At the r2SCAN level, CrF2 in P21/c shows a shortest bond length from F to its first coordination sphere of 1.982 Å and a longest F bond length in the first coordination shell of 1.996 Å.
According to PBE, La2Y2N3F3 in Pm has a shortest bond length from F to its first coordination sphere of 2.290 Å and a longest F bond length in the first coordination shell of 3.156 Å.